Simulation summary

## CaIn₂ (Fd-3m, #227)
DFT (PBEsol) results
formation energy from the elements: -0.4 eV/atom

## BaSrO₄ (Amm2, #38), superlattice with 1/1 periodicity
DFT (PBEsol) results
electron effective mass: 1.02 mₑ

## HfZrW₂C₂ (P3m1, #156), superlattice with 2/2 periodicity
DFT (PBE) results
remark: doubtful: it includes the strain energy of another functional's geometry
formation energy from the elements: -0.4 eV/atom

## AsSbSe2Te, sheet, two layers, parallel, Se over As
PET-MAD-S 1.6+D3(BJ) (machine-learned potential) results
bilayer binding energy: 0.344 J/m2